Computed values

r2SCAN gives Cu₁₃Ga₂ (P1̄) a nearest neighbours (Cu–Cu) of 2.51 Å and a nearest neighbours (Cu–Ga) of 2.52 Å.